Calculations on GaAlN2 (space group Cm) (+1% uniaxial strain along [010]) with DFT (PBEsol) yield a first-shell Ga bond distance (max.) of 1.963 angstrom and an average Poisson strain of -0.248 %. Calculations on Ga7AlAs8 (space group Cm) (-1% biaxial strain in the (100) plane) with DFT (PBE) yield a first-shell Ga bond distance (max.) of 2.496 angstrom and an εzz (z normal to the (100) plane) of 0.466 %. Calculations on In6GaAlN8 (space group Pm) (at 3 GPa) with DFT (PBE) yield a first-shell Ga bond distance (max.) of 2.120 angstrom and a volumetric strain of -2.153 %. Calculations on In2GaAlN4 (space group Pm) (+1% uniaxial strain along [001]) with DFT (PBEsol) yield a first-shell Ga bond distance (max.) of 2.056 angstrom and an average Poisson strain of -0.267 %.